{"compound": "Y4N2Br3Cl3", "space_group": "Cm", "method": "HSE", "volume [Å³/atom]": 26.7}
{"compound": "Be4SeTe3", "space_group": "P-4m2", "method": "PET-OMAD-S (machine-learned potential)", "lowest optical phonon at the zone centre (negative if imaginary) [cm⁻¹]": 75.92, "mean lattice thermal conductivity at 300 K [W/(m K)]": 46.53, "lattice thermal conductivity across the c axis at 300 K [W/(m K)]": 51.39, "lattice thermal conductivity along the c axis at 300 K [W/(m K)]": 36.80, "mean lattice thermal conductivity at 300 K with a single isotope of each element [W/(m K)]": 66.84}
{"compound": "lutetium oxysulphide", "space_group": "P6_3/mmc", "method": "r²SCAN", "energy of formation [eV/atom]": -3.48}
{"compound": "SnCuYSe3", "space_group": "Ama2", "method": "SevenNet-l3i5 (machine-learned potential)", "volume [Å³/atom]": 24.7}
{"compound": "Li3N", "space_group": "Pm-3m", "system": "-2% uniaxial strain along [001]", "method": "r²SCAN", "energy relative to the unstrained cell [meV/atom]": 3.023, "uniaxial stress, positive in tension [GPa]": -2.860}
{"compound": "SrCa3Ag6Ga2", "space_group": "R3m", "method": "PET-OMat-S (machine-learned potential)", "remark": "without LO-TO splitting", "top optical phonon [cm-1]": 175}
{"compound": "RuMo3", "space_group": "P4/mmm", "method": "revTPSS", "density of states within about 0.2 eV of the Fermi level [states/eV per atom]": 1.177, "mean Fermi velocity [10⁵ m/s]": 3.487}
{"compound": "TaHf", "space_group": "Fd-3m", "method": "r²SCAN", "density of states within about 0.2 eV of the Fermi level [states/eV per atom]": 1.540, "mean Fermi velocity [10⁵ m/s]": 4.042}